DFT results

When the (0001) surface of β-Sn3N4 [P63/m] (5.2 Å film) is calculated with DFT-r2SCAN, the electron affinity is 5.62 eV. We ran DFT-PBE on Ni2AgSn [Fm-3m] and found that its a-axis lattice constant is 6.192 Å. We ran SCAN on the (110) surface of RbKBrI [P4/mmm] (14.1 Å film) and found that its ionization energy is 6.05 eV. When the (11-20) face of magnesium silicon nitride [P3m1] (t_film = 9.3 Å) is calculated with HSE06@PBE, the ionization energy is 5.66 eV. When bismuth substituting for tellurium (6-fold site) in Bi2Te3-type indium(III) telluride [R-3m] (8.33% Bi substitution) is calculated with PBE+D3, the electronic DOS in a window of about ±0.4 eV centered on the Fermi energy is 0.399 states/eV per atom. We ran PBE+D3 on a (001) surface slab of potassium iodide (thickness ≈ 10 Å, Cs substituted for the outermost K) and found that its electron affinity is 0.74 eV. When hexagonal lithium iodate is calculated with DFT-r2SCAN (remark: doubtful), the directionally averaged hole effective mass (harmonic mean) is 4.383 m0. When the (11-20) face of Ti2CO [R-3m] (t_film = 4.5 Å) is calculated with DFT-PBEsol, the electronic DOS in a window of about ±0.2 eV centered on the Fermi energy is 0.480 states/eV per atom.